Computed values

model structure 3 for the SiO$_2$-on-Si(001) system, Si atom (bonded to 1 O at 1.64 Å and 3 Si at 2.33 to 2.35 Å; 2.9 Å from the defect's centre; 2.4 Å into the Si from the interface) at a regular Si-Si bond with added F (charge -1; 0.4 Å into the Si from the interface) in a stack
functional: HSE06 ΔSCF
remark: atoms' shifts narrowly missed their lab check; one small model of the interface; the passivant doesn't stay bonded at the defect; the named bond stays whole, and another breaks; the frozen core made Si's shifts 12% too large in test molecules
XPS binding-energy shift of Si 2p from the same atom's defect-free value: -0.32 eV